Q: What does r²SCAN give for GaInO3 (R3m)?
A: The calculated energy gap is 2.07 eV.
When GaInO3 (β-Ga2O3 type, C2/m) is measured, the band gap is 3.3 eV (approximate).

Q: What does HSE06 give for NaMg2GaTe4 (Pnma)?
A: The calculated energy gap is 2.37 eV.

Q: What does an optimally tuned hybrid give for ZnErTlS3 (Cmcm) (remark: 4f levels left out)?
A: The calculated energy gap is 3.50 eV.

Task: estimate the HSE06 result for GeS2 (I41/acd).
Answer: calculated energy gap 3.53 eV
When GeS2 (phase not stated) is measured, the band gap is 3.4 eV.

Q: What does GW (G0W0 from r2SCAN) give for wurtzite MgS (P63mc)?
A: The calculated energy gap is 5.56 eV.

Q: What does HSE06 give for BeCN2 (I-42d)?
A: The calculated energy gap is 5.80 eV.

Task: estimate the r²SCAN result for YSb3S4Br4 (Pm).
Answer: calculated energy gap 1.58 eV

Task: estimate the HSE06 result for TiSiO2F4 (Cmme).
Answer: calculated energy gap 3.97 eV

Q: What does HSE06 give for Al4Nb3O14 (P-1)?
A: The calculated energy gap is 1.90 eV.

Q: What does HSE06 give for HfThN2Te (Pmmm)?
A: The calculated energy gap is 1.28 eV.

Task: estimate the HSE06 result for perovskite ZnNaF3.
Answer: calculated energy gap 6.30 eV

Task: estimate the DD-r2SCANH with spin-orbit coupling result for Lu4Na2Si8PN17 (P1).
Answer: calculated energy gap 4.55 eV